In2PAs (space group Ima2) by DFT (r2SCAN) → ΔH_f -0.38 eV/atom
In2B4As3P3 (space group Amm2) by PET-OMat-S (machine-learned potential) (remark: doubtful: it includes the strain energy of another functional's geometry) → ΔH_f 0.21 eV/atom
rutile TaO2 by WC (remark: doubtful: it includes the strain energy of another functional's geometry) → ΔH_f -2.82 eV/atom
WSnTiSe6 (space group No. 8) by DFT (LDA) (remark: doubtful: it includes the strain energy of another functional's geometry) → ΔH_f -0.60 eV/atom
Ga3SbPAs (space group No. 156) by PET-OMAD-S+D3(BJ) (machine-learned potential) → ΔH_f -0.19 eV/atom
Zr3SrBa2O9 (space group No. 164) by DFT-PBE → ΔH_f -3.29 eV/atom
Nb4AlN5 (space group C2/m) by DFT (r2SCAN) (remark: doubtful: it includes the strain energy of another functional's geometry) → ΔH_f -1.16 eV/atom
Janus SnSSe by DFT (LDA) → ΔH_f -0.46 eV/atom
pyrite-type IrTe2 by r²SCAN+rVV10 (remark: doubtful: it includes the strain energy of another functional's geometry) → ΔH_f -0.28 eV/atom
CuMnCs2I6 (space group No. 164) by DFT-PBEsol (remark: doubtful: it includes the strain energy of another functional's geometry) → ΔH_f -1.07 eV/atom
SnHfS4 (space group No. 156) by DFT (r2SCAN) (remark: doubtful: it includes the strain energy of another functional's geometry) → ΔH_f -1.18 eV/atom
MgCdO2 (space group No. 166) by DFT (r2SCAN) → ΔH_f -2.06 eV/atom
FePdB (space group Ima2) by DFT (r2SCAN) (remark: doubtful: it includes the strain energy of another functional's geometry) → ΔH_f -0.02 eV/atom
PbSi2C3 (space group No. 156) by DFT-PBE → ΔH_f 0.54 eV/atom
AlCa2Sb (space group No. 38) by PET-OMAD-S (machine-learned potential) → ΔH_f -0.62 eV/atom
SnAu5 (space group No. 155) by DFT (LDA) → ΔH_f -0.06 eV/atom [experiment: formation enthalpy -34.8 kJ/mol (ζ′, hcp)]
Bi3AuGa2 (space group No. 191) by PET-OMAD-S (machine-learned potential) → ΔH_f 0.07 eV/atom
CoFe2MnGe2 (space group No. 156) by SevenNet-l3i5 (machine-learned potential) → ΔH_f -0.18 eV/atom
ZnCd2Te3 (space group No. 186) by MACE-MPA-0 (machine-learned potential) → ΔH_f -0.48 eV/atom
ZnSn4Te5 (space group No. 139) by DFT (r2SCAN) → ΔH_f -0.23 eV/atom
Nb2BiAsS4 (space group No. 164) by DFT-PBEsol (remark: doubtful: it includes the strain energy of another functional's geometry) → ΔH_f -0.82 eV/atom
Al2Ga4PAs5 (space group No. 8) by DFT-PBEsol → ΔH_f -0.37 eV/atom
InSbSeTe2, atomically thin sheet by DFT (LDA) → ΔH_f -0.22 eV/atom
SnCSi2O8 (space group P3m1) by SevenNet-l3i5 (machine-learned potential) → ΔH_f -1.84 eV/atom